Simulation summary

Crystal & Case & Theory & Remark & Result \\
\hline
reduced-density amorphous InGaZnO$_{4}$ (ρ = 5.53 g cm⁻³) & Zn atom (neighbours O at 1.94, 1.99, 2.02 and 2.07 Å; H at 1.67 Å; nearest metal Ga at 2.91 Å; 1.67 Å from the defect) at interstitial H (charge 0; as H on metal; nearest metals Zn at 1.7 Å, Zn at 1.7 Å, Ga at 3.0 Å, Zn at 3.3 Å and In at 3.4 Å) & HSE06 on r²SCAN geometries & a learned potential made the glass; the structure isn't a minimum in HSE06; this form is never the stable one in HSE06 & net s spin on the atom (in its PAW sphere) -0.001 electrons; net p spin on the atom (in its PAW sphere) 0.015 electrons; net d spin on the atom (in its PAW sphere) 0.069 electrons \\
Ga$_{2}$O$_{3}$ in the amorphous state & Ga atom (neighbours O at 1.83, 1.83, 1.86 and 1.88 Å; nearest metal Ga at 2.87 Å; 3.99 Å from the defect) at interstitial H (charge 0; as a hydroxyl; nearest metals Ga at 2.1 Å, Ga at 2.5 Å, Ga at 2.6 Å, Ga at 3.0 Å and Ga at 3.0 Å) & r2SCAN & a learned potential made the glass; it may ionize in a larger cell; this form is never the stable one in HSE06 & net s spin on the atom (in its PAW sphere) 0.005 electrons; net p spin on the atom (in its PAW sphere) 0.002 electrons; net d spin on the atom (in its PAW sphere) 0.000 electrons \\
amorphous Ga-Zn mixed oxide with a molar Ga-to-Zn ratio of 2:1 & Ga atom (neighbours O at 1.78, 1.87 and 1.89 Å; nearest metal Ga at 2.77 Å; 1.82 Å from the defect) with the most spin in its sphere at an O vacancy (charge +1; the missing O was bonded to 2 Ga and 2 Zn; nearest metals Ga at 1.8 Å, Ga at 2.0 Å, Zn at 2.5 Å, Zn at 2.5 Å and Zn at 2.8 Å) & LAK on r²SCAN geometries & a learned potential made the glass; this form is never the stable one in HSE06 & net s spin on the atom (in its PAW sphere) 0.057 electrons; net p spin on the atom (in its PAW sphere) 0.064 electrons; net d spin on the atom (in its PAW sphere) 0.014 electrons \\
amorphous Ga-Zn oxide (Ga:Zn = 5:1) & Ga atom (neighbours O at 1.87, 1.88, 1.98, 1.99 and 2.01 Å; nearest metal Ga at 2.71 Å; 4.67 Å from the defect) at an O vacancy holding one H (charge 0; as H on metal; the missing O was bonded to 3 Ga and 1 Zn; nearest metals Ga at 1.6 Å, Ga at 1.9 Å, Ga at 2.3 Å, Zn at 2.7 Å and Ga at 3.4 Å) & LAK on r²SCAN geometries & a learned potential made the glass; this form is never the stable one in HSE06 & net s spin on the atom (in its PAW sphere) 0.001 electrons; net p spin on the atom (in its PAW sphere) 0.001 electrons; net d spin on the atom (in its PAW sphere) 0.000 electrons \\
amorphous mixed oxide of indium, gallium and zinc in the atomic proportions 1:1:2 & In atom (neighbours O at 2.08, 2.12, 2.12, 2.15 and 2.53 Å; nearest metal Ga at 3.07 Å; 4.18 Å from the defect) at an O vacancy (charge +1; the missing O was bonded to 1 In, 1 Ga and 2 Zn; nearest metals Zn at 1.9 Å, Zn at 1.9 Å, In at 2.2 Å, Ga at 2.9 Å and Ga at 3.6 Å) & r2SCAN & a learned potential made the glass; it may ionize in a larger cell; this form is never the stable one in HSE06 & net s spin on the atom (in its PAW sphere) 0.003 electrons; net p spin on the atom (in its PAW sphere) 0.001 electrons; net d spin on the atom (in its PAW sphere) 0.000 electrons \\
amorphous Ga-Zn mixed oxide with a molar Ga-to-Zn ratio of 1:1 & O atom (neighbours Ga at 1.90 Å (which has 3 O), Zn at 1.99 Å (4 O), Zn at 2.04 Å (4 O), Zn at 2.13 Å (4 O); 3.44 Å from the defect) at an O vacancy (charge +1; the missing O was bonded to 1 Ga and 3 Zn; nearest metals Ga at 1.9 Å, Zn at 2.5 Å, Zn at 2.6 Å, Zn at 2.7 Å and Ga at 3.6 Å) & LAK on r²SCAN geometries & a learned potential made the glass; this form is never the stable one in HSE06 & net s spin on the atom (in its PAW sphere) 0.008 electrons; net p spin on the atom (in its PAW sphere) 0.067 electrons \\
amorphous mixed oxide of indium, gallium and zinc in the atomic proportions 5:1:6 & Zn atom (neighbours O at 1.94, 1.94, 2.02 and 2.04 Å; nearest metal Zn at 3.04 Å; 4.36 Å from the defect) at interstitial H (charge 0; as H on metal; nearest metals Zn at 1.7 Å, In at 2.5 Å, Zn at 3.1 Å, In at 3.1 Å and In at 3.3 Å) & r2SCAN & a learned potential made the glass; the structure isn't a minimum in HSE06; this form is never the stable one in HSE06 & net s spin on the atom (in its PAW sphere) -0.001 electrons; net p spin on the atom (in its PAW sphere) 0.002 electrons; net d spin on the atom (in its PAW sphere) 0.006 electrons \\
amorphous mixed oxide of indium, gallium and zinc in the atomic proportions 1:4:1 & Ga atom (neighbours O at 1.83, 1.86, 1.88 and 1.90 Å; nearest metal Zn at 2.84 Å; 4.01 Å from the defect) at an O vacancy (charge +1; the missing O was bonded to 3 Ga; nearest metals Ga at 1.6 Å, Ga at 1.8 Å, Ga at 2.4 Å, Ga at 3.6 Å and Ga at 3.7 Å) & LAK on r²SCAN geometries & a learned potential made the glass; this form is never the stable one in HSE06 & net s spin on the atom (in its PAW sphere) 0.003 electrons; net p spin on the atom (in its PAW sphere) 0.005 electrons; net d spin on the atom (in its PAW sphere) 0.002 electrons \\